amorphous HfO2 with 6.7 OH per nm², HfCl4 adsorbed on a full inhibitor layer of benzoic acid (bound by PhCOOH + OH* → C7H5O2* + H2O; 5.0 per nm²), less one molecule per cell,, 1.19 nm² cell; transition-state theory on rev-vdW-DF2//r2SCAN+rVV10 (remark: not checked against measurements; one patch of a glass that a learned potential made; with estimated vibrations); base-10 logarithm of the rate constant for desorption of the intact molecule in s⁻¹ at 150 °C 12.9
clean TiN(100), reaction Ru(EtCp)2 → C14H17Ru* + H* (by C-H scission, on the surface's metal atoms; Ru(EtCp)2 = bis(ethylcyclopentadienyl)ruthenium) at a full inhibitor layer of 2,2,6,6-tetramethyl-3,5-heptanedione (enol) (bound by Hthd → C11H19O2* + ½ H2; 1.7 per nm²), less one molecule per cell,, 1.78 nm² cell, gas at 10 Pa; transition-state theory on rev-vdW-DF2//r2SCAN+rVV10 (remark: not checked against measurements; a higher saddle may lie on the way; assumes that the H is carried off; no saddle was found; other bonds change too; the products lie above the transition state; with estimated vibrations); log₁₀ of the net reaction rate per surface site (s⁻¹) at 150 °C, side reactions ignored -0.5; log₁₀ of the net reaction rate per surface site (s⁻¹) at 250 °C, side reactions ignored -0.6; log₁₀ of the net reaction rate per surface site (s⁻¹) at 350 °C, side reactions ignored -0.6
bare tungsten(110), HfCl4 adsorbed on a full inhibitor layer of benzenethiol (bound by PhSH → C6H5S* + ½ H2; 2.0 per nm²), 1.48 nm² cell; rev-vdW-DF2//r2SCAN+rVV10 (remark: not checked against measurements); molecular ΔE_ads (negative for binding) -0.64 eV
bare copper(100), (cyclopentadienyl)tris(dimethylamido)hafnium adsorbed, 1.01 nm² cell, gas at 10 Pa; transition-state theory on r2SCAN+rVV10 (remark: crowded by its periodic images; the adsorbed molecule has a nearly broken bond); log10(equilibrium coverage) of the molecularly adsorbed species at 250 °C, as a fraction of sites and with reactions neglected 0.0
amorphous SiO2 surface with an OH density of 4.1 nm⁻², reaction O-H* + Ru(acac)3 → O-Ru(acac)2* + Hacac (Ru(acac)3 = tris(acetylacetonato)ruthenium) at a full inhibitor layer of (dimethylamino)trimethylsilane (bound by SiMe3(NMe2) + H* → SiC3H9* + C2H7N; 2.8 per nm²), less one molecule per cell,, 1.45 nm² cell, gas at 10 Pa; transition-state theory on optB88-vdW//r2SCAN+rVV10 (remark: not checked against measurements; from a constrained structure, not a true saddle; one patch of a glass that a learned potential made; the slab has a lower form; the top may be a constrained point on the way into the layer; with estimated vibrations); log10 of the reactive sticking probability at 250 °C -14.5